Task: estimate the rev-vdW-DF2//r2SCAN+rVV10 result for the etch step (*Ge)(*GeH)2Ge• + XeF2(g) → (*Ge)(*GeH)2GeF + XeF(g) (the dangling bond taking F from XeF2) on H-terminated Ge(110) (one H per surface Ge atom) (1.36 nm² slab model) (remark: r2SCAN+rVV10 missed its lab check on barriers; no saddle was found; other bonds change too; semilocal DFT tends to lower or remove radicals' barriers; the barrier from the intact adsorbed state is unknown).
Answer: maximum energy increase from any state to any later state along the reaction path, counting desorption 2.32 eV

Q: What does HSE06-D3(BJ)//r2SCAN+rVV10 with a ωB97M-V cluster correction give for the etch step (*C)3Si• + CF3I(g) → (*C)3SiI + CF3(g) (the dangling bond taking I from CF3I) on 4H-SiC(0001), with one H on each top Si atom (0.98 nm² cell) (remark: r2SCAN+rVV10 missed its lab check on barriers; no saddle was found; on the hexagonally stacked one of this polytype's two terraces; semilocal DFT tends to lower or remove radicals' barriers)?
A: The maximum energy increase from any state to any later state along the reaction path, counting desorption is 0.08 eV.

Task: estimate the ωB97M-V//r2SCAN+rVV10 result for the ligand transfer F* + SiBr(CH3)3 → Br* + SiF(CH3)3, which hands Br to a top Ga atom (originally bonded to 3 F and 2 O) on fluorinated β-Ga2O3(010) with 11.6 F/nm² (A = 1.37 nm² per surface cell) (remark: r2SCAN+rVV10 missed its lab check on barriers; a more strongly bound state lies off this path; the ligand ends on another atom; the surface is metastable, as it has a lower form).
Answer: highest overall barrier between any state and a later state, with the desorption step counted 0.56 eV

Q: What does r2SCAN+rVV10 on rescaled rev-vdW-DF2 geometries give for outward migration of nitrogen at the Ru(10-15) stepped surface (surface coverage of 4.9 N atoms per nm², 5 per supercell, most weakly adsorbed atom going from its most favorable site no deeper than 2.15 Å to its most favorable surface site, the rest left on the surface) (remark: not checked against measurements; a lower route may have been missed)?
A: The effective barrier for the overall process, ZPE not included is 0.45 eV.

Task: estimate the ωB97M-V//r2SCAN+rVV10 result for the reaction O-AlMe(OiPr)* + H2O2 → O-Al(OMe)(OiPr)* + H2O (oxidant's insertion; following O-H* + AlMe2(OiPr) → O-AlMe(OiPr)* + CH4; the grafted Al is bonded to one O and one OH of the surface) on hydroxylated (0001) surface of α-Al2O3 with a bridging OH density of 15.3 nm⁻² (lateral cell area of 1.37 nm²) (remark: not checked against measurements).
Answer: energetic span δE, max(E_j − E_i) with state j after state i, desorption included 1.24 eV

Task: estimate the rev-vdW-DF2//r2SCAN+rVV10 result for the reaction O-SiH2(NHtBu)* + OH → O-SiH2(OH)* + NHtBu (ligand's substitution by a radical; following O-H* + SiH2(NHtBu)2 → O-SiH2(NHtBu)* + tBuNH2; the grafted Si is bonded to one O of the surface) on α-cristobalite SiO2(101) with 4.9 single silanols per nm² (1.63 nm² cell) (remark: not checked against measurements; no saddle was found).
Answer: energetic span δE, max(E_j − E_i) with state j after state i, desorption included 0.89 eV

Task: estimate the rev-vdW-DF2 result for inward migration of H at the (111) surface of ferromagnetic Ni (adsorbed hydrogen at 10.5 atoms per nm² (5 per cell), only the most loosely bound atom leaving the adlayer, from its most favorable surface site to its most favorable site at most 2.15 Å below the surface) (remark: not checked against measurements).
Answer: effective barrier for the overall process, ZPE not included 0.82 eV, ΔE_ZPE (transition state minus initial state) 0.02 eV and pre-exponential factor at 300 °C 9.5e+12 s⁻¹

Task: estimate the r2SCAN+rVV10 on rescaled rev-vdW-DF2 geometries result for S diffusion into the Cu(100) surface (1.7 S·nm⁻², most stable surface site → most stable 2.15–4.3 Å subsurface site) (remark: not checked against measurements; the saddle leads to a state with a displaced host atom).
Answer: effective barrier for the overall process, ZPE not included 4.80 eV